First-principles data

With Boltzmann equation in r2SCAN, we obtain for CsBaSb (P-62m) a share of the lattice thermal conductivity that is tunnelling between modes at 300 K by the Boltzmann equation in r2SCAN of 15.00 %, a ratio of the best direction's lattice thermal conductivity to the worst's at 300 K by the Boltzmann equation in r2SCAN of 1.09, a lattice thermal conductivity in its worst direction at 300 K by the Boltzmann equation in r2SCAN of 0.61 W/(m K), a mean width of the phonons, as a share of their frequency, at 300 K by the Boltzmann equation in r2SCAN of 3.30 % and a mean lattice thermal conductivity in r2SCAN at 300 K of 0.65 W/(m K).

With Boltzmann equation in r2SCAN, we obtain for kesterite Cu2ZnGeS4 (I-4) a share of the lattice thermal conductivity that is tunnelling between modes at 300 K by the Boltzmann equation in r2SCAN of 2.00 %, a ratio of the best direction's lattice thermal conductivity to the worst's at 300 K by the Boltzmann equation in r2SCAN of 1.02, a lattice thermal conductivity in its worst direction at 300 K by the Boltzmann equation in r2SCAN of 8.15 W/(m K), a mean width of the phonons, as a share of their frequency, at 300 K by the Boltzmann equation in r2SCAN of 2.90 % and a mean lattice thermal conductivity at 300 K by the Boltzmann equation in r2SCAN of 8.24 W/(m K).

Calculations on RbNaMgCl4 (Pmc2_1) with Boltzmann equation in r2SCAN yield a share of the lattice thermal conductivity that is tunnelling between modes at 300 K by the Boltzmann equation in r2SCAN of 32.70 %, a ratio of the best direction's lattice thermal conductivity to the worst's at 300 K by the Boltzmann equation in r2SCAN of 2.39, a lattice thermal conductivity in its worst direction at 300 K by the Boltzmann equation in r2SCAN of 0.64 W/(m K), a mean width of the phonons, as a share of their frequency, at 300 K by the Boltzmann equation in r2SCAN of 5.35 % and a mean lattice thermal conductivity in r2SCAN at 300 K of 0.95 W/(m K).

Calculations on Rb2Na2Sn2Sb2BrCl (R3m) with Boltzmann equation in r2SCAN+rVV10 yield a share of the lattice thermal conductivity that is tunnelling between modes at 300 K by the Boltzmann equation in r2SCAN of 15.85 %, a ratio of the best direction's lattice thermal conductivity to the worst's at 300 K by the Boltzmann equation in r2SCAN of 1.62, a lattice thermal conductivity in its worst direction at 300 K by the Boltzmann equation in r2SCAN of 0.60 W/(m K), a mean width of the phonons, as a share of their frequency, at 300 K by the Boltzmann equation in r2SCAN of 5.07 % and a mean lattice thermal conductivity at 300 K by the Boltzmann equation in r2SCAN of 0.85 W/(m K).

With Boltzmann equation in r2SCAN+rVV10, we obtain for Cs2MgGeTe4 (Fddd) a share of the lattice thermal conductivity that is tunnelling between modes at 300 K by the Boltzmann equation in r2SCAN of 19.51 %, a ratio of the best direction's lattice thermal conductivity to the worst's at 300 K by the Boltzmann equation in r2SCAN of 2.13, a lattice thermal conductivity in its worst direction at 300 K by the Boltzmann equation in r2SCAN of 0.30 W/(m K), a mean width of the phonons, as a share of their frequency, at 300 K by the Boltzmann equation in r2SCAN of 3.58 % and a mean lattice thermal conductivity in r2SCAN with dispersion forces at 300 K of 0.43 W/(m K).

Calculations on Ag3Au3Ge10P12 (C2) with Boltzmann equation in r2SCAN+rVV10 yield a share of the lattice thermal conductivity that is tunnelling between modes at 300 K by the Boltzmann equation in r2SCAN of 58.48 %, a ratio of the best direction's lattice thermal conductivity to the worst's at 300 K by the Boltzmann equation in r2SCAN of 1.13, a lattice thermal conductivity in its worst direction at 300 K by the Boltzmann equation in r2SCAN of 0.51 W/(m K), a mean width of the phonons, as a share of their frequency, at 300 K by the Boltzmann equation in r2SCAN of 6.93 % and a mean lattice thermal conductivity at 300 K by the Boltzmann equation in r2SCAN of 0.54 W/(m K).

With Boltzmann equation in r2SCAN+rVV10, we obtain for Sr6Sn2NF (Fm-3m) a share of the lattice thermal conductivity that is tunnelling between modes at 300 K by the Boltzmann equation in r2SCAN of 9.29 %, a ratio of the best direction's lattice thermal conductivity to the worst's at 300 K by the Boltzmann equation in r2SCAN of 1.00, a lattice thermal conductivity in its worst direction at 300 K by the Boltzmann equation in r2SCAN of 1.72 W/(m K), a mean width of the phonons, as a share of their frequency, at 300 K by the Boltzmann equation in r2SCAN of 4.07 % and a mean lattice thermal conductivity in r2SCAN with dispersion forces at 300 K of 1.7 W/(m K).

Calculations on orthorhombic SiS2 (Ibam) with Boltzmann equation in r2SCAN+rVV10 yield a share of the lattice thermal conductivity that is tunnelling between modes at 300 K by the Boltzmann equation in r2SCAN of 0.85 %, a ratio of the best direction's lattice thermal conductivity to the worst's at 300 K by the Boltzmann equation in r2SCAN of 32.18, a lattice thermal conductivity in its worst direction at 300 K by the Boltzmann equation in r2SCAN of 1.08 W/(m K), a mean width of the phonons, as a share of their frequency, at 300 K by the Boltzmann equation in r2SCAN of 1.82 % and a mean lattice thermal conductivity in r2SCAN with dispersion forces at 300 K of 12.36 W/(m K).

Calculations on cubic Mg2Ge with Boltzmann equation in r2SCAN yield a share of the lattice thermal conductivity that is tunnelling between modes at 300 K by the Boltzmann equation in r2SCAN of 2.10 %, a ratio of the best direction's lattice thermal conductivity to the worst's at 300 K by the Boltzmann equation in r2SCAN of 1.00, a lattice thermal conductivity in its worst direction at 300 K by the Boltzmann equation in r2SCAN of 10.11 W/(m K), a mean width of the phonons, as a share of their frequency, at 300 K by the Boltzmann equation in r2SCAN of 1.14 % and a mean lattice thermal conductivity in r2SCAN at 300 K of 10.11 W/(m K). Experimentally, it has a thermal conductivity of 0.1 W/(cm K), or 10 W/(m K) (298 K, modulated Angström method).

Calculations on Mg2TeS (I-42d) with Boltzmann equation in r2SCAN+rVV10 yield a share of the lattice thermal conductivity that is tunnelling between modes at 300 K by the Boltzmann equation in r2SCAN of 1.38 %, a ratio of the best direction's lattice thermal conductivity to the worst's at 300 K by the Boltzmann equation in r2SCAN of 1.04, a lattice thermal conductivity in r2SCAN with dispersion forces at 300 K in the worst direction of 8.20 W/(m K), a mean width of the phonons, as a share of their frequency, at 300 K by the Boltzmann equation in r2SCAN of 0.85 % and a mean lattice thermal conductivity at 300 K by the Boltzmann equation in r2SCAN of 8.45 W/(m K).

Calculations on InO (I4/mmm) with Boltzmann equation in r2SCAN yield a share of the lattice thermal conductivity that is tunnelling between modes at 300 K by the Boltzmann equation in r2SCAN of 1.23 %, a ratio of the best direction's lattice thermal conductivity to the worst's at 300 K by the Boltzmann equation in r2SCAN of 1.24, a lattice thermal conductivity in its worst direction at 300 K by the Boltzmann equation in r2SCAN of 20.37 W/(m K), a mean width of the phonons, as a share of their frequency, at 300 K by the Boltzmann equation in r2SCAN of 1.85 % and a mean lattice thermal conductivity in r2SCAN at 300 K of 23.6 W/(m K).

With Boltzmann equation in r2SCAN+rVV10, we obtain for Mg4Se3S (R3m) a share of the lattice thermal conductivity that is tunnelling between modes at 300 K by the Boltzmann equation in r2SCAN of 1.03 %, a ratio of the best direction's lattice thermal conductivity to the worst's at 300 K by the Boltzmann equation in r2SCAN of 1.49, a lattice thermal conductivity in r2SCAN with dispersion forces at 300 K in the worst direction of 12.2 W/(m K), a mean width of the phonons, as a share of their frequency, at 300 K by the Boltzmann equation in r2SCAN of 0.73 % and a mean lattice thermal conductivity at 300 K by the Boltzmann equation in r2SCAN of 16.15 W/(m K).